DFT results

Q: What does DFT (PBEsol) give for GaBa₄ (I4/m, #87)?
A: The formation energy is -0.2 eV/atom.

Task: estimate the HSE06 hybrid DFT result for La4NiPt5Mn2Si8 (Fmm2).
Answer: formation energy -1.1 eV/atom

Q: What does MACE-MPA-0 (machine-learned potential) give for BaAlAs2O8 (P-3m1)?
A: The formation energy is -2.0 eV/atom.

Task: estimate the OFR2 result for CdNa₂SiSe₄ (I4̄, #82) (remark: doubtful: it includes the strain energy of another functional's geometry).
Answer: formation energy -0.8 eV/atom

Q: What does PET-MAD-S 1.6 (machine-learned potential) give for In₂ScY₂ (P4/mbm, #127)?
A: The formation energy is -0.6 eV/atom.

Task: estimate the HSE06 hybrid DFT result for AlMn₄C₂As (P6̄m2, #187) (remark: doubtful: it includes the strain energy of another functional's geometry).
Answer: formation energy 0.3 eV/atom

Task: estimate the r2SCAN meta-GGA result for Ti4NiGe3 (I4/mcm) (remark: doubtful).
Answer: formation energy -0.7 eV/atom

Task: estimate the r2SCAN+rVV10 result for RhZnYGe₂ (I4̄m2, #119).
Answer: formation energy -0.7 eV/atom

Q: What does SevenNet-0 (machine-learned potential) give for Ni₈LaCa₂Sr (R3m, #160)?
A: The formation energy is -0.2 eV/atom.

Q: What does DFT-LDA give for brannerite-type zinc metavanadate (remark: doubtful: it includes the strain energy of another functional's geometry)?
A: The formation energy is -2.4 eV/atom.

Q: What does optPBE-vdW give for VTi₂Si₂Ge (Cmmm, #65) (remark: doubtful: it includes the strain energy of another functional's geometry)?
A: The formation energy is -0.3 eV/atom.

Task: estimate the HSE06 hybrid DFT result for Y₄ZnC₂Bi (P6̄m2, #187) (remark: doubtful: it includes the strain energy of another functional's geometry).
Answer: formation energy -0.5 eV/atom